Simulation summary

orthorhombic Cu2BaO3 in Cmmm, (001) in-plane biaxial strain of -1% by r2SCAN -> calculated E_gap 0.00 eV
monoclinic CaO6I2 in C2/c by MACE-MPA-0 (machine-learned potential) -> bulk modulus B0 21 GPa
orthorhombic ErB2C in Pmma by PET-OMat-S (machine-learned potential) -> Voigt–Reuss–Hill shear modulus 127.1 GPa, VRH Young's modulus 303.6 GPa, Hill-averaged Poisson ratio 0.194, longitudinal wave velocity of the polycrystalline aggregate 6.618 km/s, speed of sound (shear waves, polycrystal) 4.077 km/s, θD from elastic constants 603.9 K
trigonal Pt2VSSe5 in P3m1 by LDA -> net magnetic moment μ 0.15 μB per atom
monoclinic Sn2Te5 in C2/m by PET-MAD-S 1.6 (machine-learned potential) -> formation energy per atom -0.10 eV/atom
Hf2NbMo3 in R-3m, +1% biaxial strain in the (0001) plane by PBEsol+D3(BJ) -> mean atomic volume 17.6 Å^3/atom
rhombohedral V2S3 in R-3c by r2SCAN+SOC (remark: doubtful: the average over energy may be far from the value at the Fermi level itself, and can even change the other way) -> mean density of states in a window of roughly ±0.2 eV centred on EF 0.614 states/eV per atom
monoclinic Cu5SrTe6 in C2/m by r2SCAN -> mean density of states in a window of roughly ±0.4 eV centred on EF 0.388 states/eV per atom
tetragonal AlTlPo2 in I4/mcm, (001) in-plane biaxial strain of +4.5% by LDA -> mean atomic volume 32.6 Å^3/atom
β-BeO by PET-OMAD-S+D3(BJ) (machine-learned potential) -> minimum optical phonon frequency ω_min at the Γ point (imaginary modes negative) 151.6 cm^-1
SiGe5N8 in Pm, +1.8% shear strain between [001] and [010] by r2SCAN -> strain energy 0.959 meV/atom, tangential stress 1.422 GPa
tetragonal Lu2Ge2O7 by vdW-DF-cx -> CBM effective mass 0.40 m₀